Calculated properties

- Ru at the Σ11 (332)[1-10] symmetric tilt grain boundary in fcc Cu, one solute atom per 1.20 nm²: r2SCAN (remark: this method missed its lab check) ΔE_seg for the most stable segregation site, bulk Cu substitutional reference (negative = attractive) -0.06 eV